DFT results

Ga vacancy near the pseudomorphic Al0.25Ga0.75N/GaN(0001) interface, 1.0 Å into the Al0.25Ga0.75N from interface 2, the N face, (000-1), of GaN against Al0.25Ga0.75N, at a site bonded to 4 N, Fermi level at the VBM of GaN, against α-Ga by HISS (remark: one site in one model; a hybrid's energy for a metal is a doubtful reference; not checked against measurements) => formation energy of the defect with charge q = 0 8.14 eV, formation energy of the defect with charge q = -1 9.73 eV, formation energy of the defect with charge q = -2 11.93 eV, formation energy of the defect with charge q = -3 14.54 eV
N adatom on Ru(0001) precovered with 5.9 CH3 per nm², in-plane cell area 1.02 nm² by RPBE//rev-vdW-DF2 (remark: the same calculation in rev-vdW-DF2 missed its lab check on clean surfaces) => E_f (vs. NH3(g), H2(g)) 0.15 eV, change in E_ads with respect to the pristine surface (positive = less strongly bound) 0.09 eV
V_O near the Si2N2O/Si(001) interface, 1.8 Å into the a-Si2N2O layer from interface 2, bonded to 2 Si, E_F at E_V(Si), reference: O2 molecules by r²SCAN (remark: one site in one model; the defect moves or rebonds away from this site; not checked against measurements) => formation energy of the defect with charge q = 0 5.00 eV
Si on Al's site near the interface of Al2O3 on Si(001), 1.6 Å into the amorphous Al2O3 from interface 2, the lower (001) face of Si against Al2O3, at a site bonded to 4 O, Fermi level at the VBM of Si, against Si and fcc Al by HSE (remark: one site in one model; a hybrid's energy for a metal is a doubtful reference; not checked against measurements) => formation energy of the defect with charge q = +1 0.45 eV, formation energy of the defect with charge q = -1 3.55 eV
interstitial F in amorphous In-Ga-Zn oxide (In:Ga:Zn = 2:1:2), at a site where it rests at charge -1 as a fluoride ion, with F bonded to Zn at 1.94 Å, Zn at 2.15 Å, In at 2.36 Å, Fermi level at the conduction band minimum, against ½F2 by HSE (remark: a learned potential made the glass; not checked against measurements; one site in one model; includes a lasting rearrangement of the glass) => formation energy at charge -1 -3.25 eV
CCHCHCO adsorbed on the Ir (100) facet by RPBE//rev-vdW-DF2 (remark: the same calculation in rev-vdW-DF2 missed its lab check) => formation energy (gas-phase references: CH4, H2O, H2) 5.32 eV
an O vacancy near the interface of amorphous Al2O3 on monolayer WSe2, 1.7 Å into the amorphous Al2O3 from interface 1, at a site bonded to 3 Al, Fermi level at the VBM of monolayer WSe2, against O2 molecules by r2SCAN+rVV10 (remark: one site in one model; not checked against measurements) => formation energy of the defect with charge q = +1 5.69 eV, formation energy of the defect with charge q = 0 5.58 eV
substitutional V at the Si site near the interface between SiO2 and the polar faces of 4H-SiC, 1.3 Å into the 4H-SiC from interface 2, the C face, (000-1), of 4H-SiC against SiO2, at a site bonded to 4 C, Fermi level at the VBM of 4H-SiC, against bcc V and Si by HSE (remark: one site in one model; includes a wider rearrangement of the stack; not converged with the cell's size; a hybrid's energy for a metal is a doubtful reference; not checked against measurements) => formation energy of the defect with charge q = -2 7.41 eV, formation energy of the defect with charge q = -3 10.77 eV